Calculated properties

crystal, theory, energy relative to the Pbcn structure [meV/atom]
alpha-quartz germanium(IV) oxide, rigid-ion Morse (force field), -10.08